Calculated properties

r2SCAN+rVV10 predicts that Tl(0001) bonded to B-ended CuAl2-structured Ta2B(001) has a separation work of 1.65 J/m^2, a work of adhesion (capped at twice the metal surface energy) of 0.94 J/m^2, a θc of 0 ° and an interfacial distance of 2.21 Å.
r2SCAN+rVV10 predicts that Pmna PdP2O6(210) on P-3m1 Ge2Sb2Te5(0001) has an ideal work of separation (W_sep) of 0.67 J/m^2, a minimum interfacial distance of 2.55 Å and an interface dipole potential step ΔV of 2.67 eV.